Calculated properties

Q: What does PBE give for HfMoTiN3 in Imm2?
A: The a is 3.081 angstrom, the unit-cell edge length b is 4.370 angstrom, the c-axis lattice parameter is 9.407 angstrom, the ρ is 9.553 g/cm^3, the average nearest-neighbour interatomic distance is 2.155 angstrom and the shortest Mo–X distance (X in the first shell) is 2.169 angstrom.

Q: What does PBEsol give for monoclinic Pd2NiPtGe4 (palladium nickel platinum germanide) in Pm ((001)-plane biaxial strain: -2.4%)?
A: The a is 5.474 angstrom, the unit-cell edge length b is 3.499 angstrom, the c-axis lattice parameter is 6.258 angstrom, the ρ is 10.49 g/cm^3, the average nearest-neighbour interatomic distance is 2.423 angstrom and the shortest Pt–X distance (X in the first shell) is 2.509 angstrom.